Calculated properties

Formula  Space group  Method  Net magnetic moment [μB per atom]
La₈Co₄In  C2/m  r²SCAN  0.04
Fr₂CuI₄  P2₁/m  r2SCAN+rVV10  0.00